Computed values

Task: estimate the transition-state theory on r2SCAN+rVV10 result for the reaction [C6H17N2Si]* + Mo(PhEt)2 → [C6H17N2Si]Mo(PhEt)* + PhEt (Mo(PhEt)2 = bis(ethylbenzene)molybdenum) at a full inhibitor layer of bis(dimethylamino)dimethylsilane (bound by SiMe2(NMe2)2 → SiC6H17N2* + ½ H2; 2.0 per nm²) on bare Mo(110) (1.54 nm² cell, gas at 10 Pa) (remark: not checked against measurements; an unconfirmed saddle; with estimated vibrations).
Answer: log₁₀ of the Arrhenius prefactor for the surface reaction starting from the adsorbed state, in s⁻¹, at 250 °C 12.5 and log10(k/s⁻¹) from the adsorbed state at 250 °C -9.0

Q: What does scalar-relativistic LDA give for an isolated pair of neutral Cu and Mo atoms (lowest electronic state found, relative to the separate atoms) (remark: not checked against measurements)?
A: The energy relative to the separated atoms at R = 0.3 Å is 7804.7 eV, the energy relative to the separated atoms at R = 0.35 Å is 5242.9 eV, the energy relative to the separated atoms at R = 0.4 Å is 3636.1 eV, the energy relative to the separated atoms at R = 0.45 Å is 2587.8 eV, the energy relative to the separated atoms at R = 0.5 Å is 1898.1 eV and the energy relative to the separated atoms at R = 0.6 Å is 1026.7 eV.

Task: estimate the HSE06+rVV10 on r2SCAN+rVV10 geometries result for single Nb adatom on a free-standing pristine 1T-TiS₂ monolayer (remark: not checked against measurements; a lower state that displaces an atom of the sheet isn't counted).
Answer: permeation barrier across the sheet, referenced to the lowest-energy site 1.50 eV

Task: estimate the hybrid DFT (HSE06) result for a sulfur-on-oxygen substitution in IGZO (InGaZnO₄) (P2/m, #10) (Ga and Zn ordered in rows, charge +3, spin 1/2, on the O site with 3 In and 1 Zn at a mean 2.12 Å, about C1 symmetry, nucleus: O with 2 Zn at 1.85 to 1.97 Å and 1 Ga at 1.86 Å, 3.37 Å from the atom with the most spin) (remark: this charge is never the stable one).
Answer: p contribution to the site's PAW-sphere spin magnetisation 0.031 electrons